Calculated properties

[SevenNet-l3i5 (machine-learned potential)] CrMoC (space group Ima2): formation energy = 0.05 eV/atom
[LDA] VNbO4 (space group C2/m) (remark: doubtful: it includes the strain energy of another functional's geometry): formation energy = -2.88 eV/atom
[r²SCAN] Pt4Hf2Mg2SbAs3 (space group C2, No. 5): formation energy = -0.92 eV/atom
[HSE] SnAg6Au5 (space group Immm, No. 71) (remark: doubtful: it includes the strain energy of another functional's geometry): formation energy = -0.06 eV/atom
[SG4] ScW (space group P4/nmm) (remark: doubtful: it includes the strain energy of another functional's geometry): formation energy = 0.13 eV/atom
[GGA-PBEsol] Au3Sr (space group R-3m, No. 166): formation energy = -0.49 eV/atom
[LDA] BiMg2Ba2SbH2 (space group P21/m, No. 11) (remark: doubtful: it includes the strain energy of another functional's geometry): formation energy = -0.74 eV/atom
[GGA-PBEsol] TiSiC2 (space group P-4m2, No. 115): formation energy = -0.11 eV/atom